First-principles data

Within RPBE, N at the (10-13)[1-210] symmetric tilt grain boundary of hcp Ru (area per solute atom of 0.67 nm²) (remark: the same calculation in r2SCAN missed its lab check) is found to have an E_seg at the most stable segregation site, relative to an interstitial site in bulk Ru (negative if bound) of -1.26 eV.

O at the coincidence boundary between Ru (0001) and WC-prototype TaN (0001) terminated by Ta (solute coverage 1 atom per 1.01 nm², 16:13 coincidence cell, 13.9° rotation, TaN strained 2.2% and 2.2%) was studied in DFT (PBEsol) (remark: not checked against measurements; an idealized interface, with no sites tried inside the TaN), where its E_seg at the most stable segregation site, relative to an interstitial site in bulk Ru (negative if bound) equals -3.81 eV.

N at the coincidence interface of Ru(0001) with bcc Ta(110) (one solute atom per 0.76 nm², matched at 6:5 surface cells, rotated by 19.5°, Ta strained by 0.2% and -1.8%) was studied in RPBE (remark: not checked against measurements; an idealized interface, with no sites tried inside the Ta), where its E_seg at the most stable segregation site, relative to an interstitial site in bulk Ru (negative if bound) equals -3.52 eV.

Within DFT (r2SCAN), N at the coincidence interface of Ru(0001) with N-terminated TiN(111) (substituting at the most open Ru lattice site, areal density one solute per 1.01 nm², 16:13 cell matching, rotation angle 13.9°, TiN in-plane strains of 0.3% and 0.3%) (remark: not checked against measurements; an idealized interface, with no sites tried inside the TiN; the solute relaxes over 1 Å off that site) is found to have a solute segregation energy, referenced to an interstitial site in bulk Ru (negative values favour segregation) of 1.42 eV.